one N atom replacing one O atom in a-InGaZnO4 at a reduced density of 4.75 g/cm³ (O site, d(O–Zn) = 1.95, 2.00, 2.05 Å and d(O–In) = 2.06 Å in the defect-free cell) was studied in DFT (r2SCAN) (remark: a learned potential made the glass; not checked against measurements, and a related check on crystals missed; a single hole may be bound too weakly; one site in one model), where its effective correlation energy U_eff equals 0.27 eV.

Within DFT (r2SCAN), the 10 non-hydroxyl O atoms (those within 4 Å of the defect) at interstitial H (charge -1; as a hydroxyl; nearest metals Ga at 2.4 Å, Ga at 2.5 Å, Zn at 2.6 Å, Zn at 2.7 Å and In at 2.8 Å) in amorphous indium gallium zinc oxide with an atomic ratio of In:Ga:Zn = 1:3:2 (remark: not checked against measurements; a learned potential made the glass; metals trap two of the electrons, and in HSE06 such forms are almost never as stable as charge +1; without the cell's charged background, about 0.2 eV higher per unit of positive charge) is found to have a mean O 1s ΔBE (initial state, same atoms, defective minus defect-free) of -0.02 eV.

The C–B complex (C_i–B_Si) in diamond cubic Si (charge 0, C2v symmetry, local vibrational mode: the highest of 4, mainly a stretch of C-B) was studied in HSE06 at r2SCAN's lattice, where its harmonic vibrational frequency (64-site supercell, single k-point) equals 1177 cm^-1.

Within r2SCAN on HSE06 geometries, the vacancy–Ti complex (V_N–Ti_Si) in beta-Si3N4 (charge -3, spin 1, on the N site with 3 Si at a mean 1.74 Å, about Cs symmetry, nucleus: Si with 4 N at 1.65 to 1.76 Å, 3.31 Å from the atom with the most spin, mean of 2 alike) (remark: the ground state is unsure) is found to have a site spin magnetisation (Voronoi-cell integration) of 0.013 electrons.